| compound | space group | case | method | result |
|---|---|---|---|---|
| zinc-blende GaAs | No. 216 | S(As)–Si(As), Cs geometry, charge q = 0 | HSE06 at r2SCAN's lattice | ⟨d(Si–Ga)⟩ (defect Si, 4 neighbors, 64-site cell, 1 k-point) 2.375 Å; ⟨d(S–Ga)⟩ (defect S, 4 neighbors, 64-site cell, 1 k-point) 2.489 Å |
| α-GaN | - | Si(N) center, charge state -1, C_3v symmetry | RPBE at r2SCAN's lattice | ⟨d(Si–Ga)⟩ over 4 Ga neighbors of the defect Si 2.194 Å |